DFT results

gallium nitride, gallium on the nitrogen site (GaN), charge +1, spin 3/2, about C3v symmetry, nucleus: Ga with 4 N at 1.92 to 1.96 Å, 4.94 Å from the atom with the most spin, mean of 3 alike by DFT-HSE06 (remark: the isotropic part lacks core polarization) → gallium-69 hyperfine parameter along the principal axis of weakest coupling 5.85 MHz, intermediate-magnitude principal value of the ⁶⁹Ga hyperfine tensor 5.98 MHz, gallium-69 hyperfine parameter along the principal axis of strongest coupling 10.0 MHz